First-principles data

compound, theory, result
pathway for AlI insertion into the H3Si-OH bond, ωB97M-V (PySCF), energy barrier of the insertion reaction 44.81 kJ/mol
"Si⁰ → Si²⁺ → O hop of B in Si(110)/SiO2 interface model E (entry 30, d_Si-Si = 2.35 Å, θ_Si-O-Si = 138°, q = +1)", "r²SCAN (CP2K, on a learned potential's structure)", reaction energy ΔE for the diffusion step -1.50 eV
oxygen adlayer on a Pd(111) slab at +3% strain with the second metal layer replaced by Pt, the mean of r²SCAN and BEEF-vdW, E_ads(O) at 1/4 ML -1.44 eV; frequency of the oxygen vibration normal to the surface at 1/4 ML coverage 434 1/cm; ΔE for exchanging the top two layers in the presence of oxygen 0.088 eV atom⁻¹
Σ11(332) grain boundary in W with P at interstitial site 2 and O at interstitial site 3, "LDA (CP2K, on a learned potential's structure, grid ry: 600, mesh ang: 28, transmission mesh ang: 130)", resistance-area product 1.652 fΩ m²
"As-doped a-Ti0.50Ge0.50/Ge contact (sample 2, dopant on Ge site 7 in the film, coordination 4 Ti + 1 Ge)", HSE06 + SOC, energy change on segregation from the bulk -1.55 eV; n-SBH change 0.015 eV
monolayer Rh/Ru(0001) surface with adsorbed oxygen, "BEEF-vdW (VASP, free layers: 2, k points: 12, layers: 4)", "E_ads(O) at 1/4 ML -1.73 eV; ΔE_ads(O, 1/4 → 1/2 ML) -1.10 eV"
a Σ27(552) grain boundary in Mo with C in hole 2 and S for its tight atom, r2SCAN, energy of segregation per defect -2.43 eV; γGB 0.14 J/m2; grain boundary excess volume 0.688 Å; resistance-area product 1.084 fΩ m²
pathway for Si(OH)2 insertion into the H3Si-SiH3 bond, CCSD(T) at the basis limit, energy barrier of the insertion reaction 120.06 kJ/mol; ΔE of reaction -103.71 kJ/mol; singlet–triplet gap of the inserting species 283.15 kJ/mol
a Σ19(331) grain boundary in Cu with S for its roomy atom, PET-MAD (a learned potential), energy of segregation per defect -0.13 eV; γGB 0.76 J/m2; grain boundary excess volume 1.37 Å
2-fold supercell of the Σ5(310) molybdenum grain boundary with one atom removed from the most crowded site, r2SCAN, energy of segregation per defect -1.35 eV; γGB 2.693 J/m2; grain boundary excess volume 0.424 Å
"B for Si in plane 2 (site 4, with 1 Ti and 4 Si as neighbours) at a contact of amorphous Ti0.50Si0.50 on Si, sample 7", "r²SCAN (our DFT code, unrelaxed, k points: 4)", energy change on segregation from the bulk -0.28 eV; n-SBH change 0.201 eV
"O–Ge_Si–O hop of P at Si(001)/SiO2 (model A, site 32, Ge at the Si⁴⁺ position, θ(Si–O–Si) = 167°, 165°)", "HSE06 (CP2K, on relaxed structures, arrangements: 3)", reaction energy ΔE for the diffusion step -0.320 eV
adsorbed oxygen on a single-layer Al skin on Nb(110) (slab strained by -3%), the mean of r²SCAN and BEEF-vdW, E_ads(O) at 1/4 ML -4.15 eV; frequency of the oxygen vibration normal to the surface at 1/4 ML coverage 380 1/cm; ΔE for exchanging the top two layers in the presence of oxygen 0.28 eV atom⁻¹
"In-for-Si substitution at plane 3, site 4 (4-fold coordinated by Si) in a-Ti0.62Si0.38-on-Si contact sample 2", r2SCAN, dopant-induced volume change 5.87 Å³; remaining energy difference once the dopant is removed 0.00062 eV; unsigned residual change in volume following dopant removal 0.19 Å³
(20-21) GB in Ru with S substituting for Ru at the site of small Voronoi volume, "PET-MAD (a learned potential, grain ang: 16, relaxed ang: 12)", energy of segregation per defect -0.17 eV; γGB 0.71 J/m2; grain boundary excess volume 0.580 Å
pathway for GeH2 insertion into the H3Si-SiH2Cl bond, CCSD(T) at the basis limit, energy barrier of the insertion reaction -0.12 kJ/mol; ΔE of reaction -184.65 kJ/mol; singlet–triplet gap of the inserting species 112.28 kJ/mol
"O migration along CH2–Si⁴⁺–CH2 (each CH2 substituting for O) at the Si(001)/SiO2 interface under +7.0% strain (model A, around site 10, Si–O–Si angles 134° and 118°)", "HSE06 (CP2K, on relaxed structures)", reaction energy ΔE for the diffusion step -0.410 eV
adsorbed oxygen on a single-layer Re skin on Pd(111) (slab strained by -4.9%), "r²SCAN (VASP, free layers: 2, k points: 12, layers: 4, spin orbit: False)", E_ads(O) at 1/4 ML -3.28 eV; frequency of the oxygen vibration normal to the surface at 1/4 ML coverage 595 1/cm
pathway for GaCl insertion into the H3C-SiH3 bond, CCSD(T) at the basis limit, energy barrier of the insertion reaction 218.02 kJ/mol; ΔE of reaction 0.92 kJ/mol; singlet–triplet gap of the inserting species 354.45 kJ/mol
"P in a void of the film (site 2, with 1 Ti and 4 Si as neighbours) at a contact of amorphous Ti0.50Si0.50 on Si, sample 1", r2SCAN, dopant-induced volume change 9.98 Å³; remaining energy difference once the dopant is removed 0.00064 eV; unsigned residual change in volume following dopant removal 0.026 Å³
"H hopping along O-Si⁴⁺-O at a Si(001)/SiO2 interface, model A (around 12: Si-O-Si 136° and 139°)", HSE06, reaction energy ΔE for the diffusion step 0.610 eV
"B substituting for Ge in plane 2 (site 2, 2 Ge and 2 Si neighbors) at the a-Ti0.62(Si,Ge)0.38/Si0.5Ge0.5 interface, sample 1", r2SCAN, dopant-induced volume change -13.8 Å³; remaining energy difference once the dopant is removed -8e-05 eV; unsigned residual change in volume following dopant removal 0.19 Å³
"O2 on Pt_ML/Ir(111) (θO = 3/8 ML, O adjacent to the pair)", the mean of r²SCAN and BEEF-vdW, ΔE‡(O2 dissociation) 1.08 eV; O2 adsorption energy (dissociative) 0.90 eV; work function before O2 adsorption 6.23 eV
Ru (10-12) GB containing a vacancy at its loose site, PET-MAD (a learned potential), energy of segregation per defect 0.12 eV; grain boundary excess volume 0.868 Å
"selenium diffusion via Si⁰–Si²⁺–Ge, with Ge on the O site, in SiO2/Si(001) interface model B (entry 45: d(Si–Si) = 2.33 Å, ∠Si–O–Si = 149°) at strain ε = +1.0%", "r²SCAN (VASP, on a learned potential's structure, mesh: 2, spin orbit: False)", E_form vs. the atom in crystalline Si -1.34 eV
Ir Σ9(221) grain boundary with a vacancy at the loose site, "r²SCAN (our DFT code, on a learned potential's structure, mesh ang: 24)", energy of segregation per defect -1.37 eV; γGB 1.52 J/m2
"As for Si in plane 2 (site 2, with 1 Ti and 4 Si as neighbours) at a contact of amorphous Ti0.50Si0.50 on Si, sample 26", a tunnelling model on HSE06 + SOC, log10 of the specific contact resistance in Ω cm² -9.34
pathway for Al(CH3) insertion into the H3Si-OH bond, CCSD(T) at the basis limit, entrance-channel well depth 26.78 kJ/mol; energy barrier of the insertion reaction 9.79 kJ/mol; ΔE of reaction -167.31 kJ/mol
"P for Si in plane 2 (site 1, with 4 Si as neighbours) at a contact of amorphous Ni0.50Si0.50 on Si, sample 3", "r²SCAN (our DFT code, unrelaxed, k points: 4)", energy change on segregation from the bulk -0.92 eV; n-SBH change -0.630 eV
"Si hop via Si0–Si2+–O at the (001) Si/SiO2 interface (model A, entry 22, d_Si–Si = 2.38 Å, θ_Si–O–Si = 139°)", "HSE06 (VASP, on relaxed structures, mesh: 4)", E_form vs. the atom in crystalline Si 3.94 eV
-2.8% strained Al/Al/Ag(111) slab with adsorbed O atoms, "HSE06 (our DFT code, free layers: 2, k points: 12, layers: 4)", E_ads(O) at 1/4 ML -4.62 eV; work function change at 1/4 ML 0.08 eV
O on a monolayer Tc skin over a Cu interlayer on Tc(0001), "HSE06 (VASP, free layers: 2, layers: 4)", E_ads(O) at 1/4 ML -3.76 eV; work function change at 1/4 ML -0.09 eV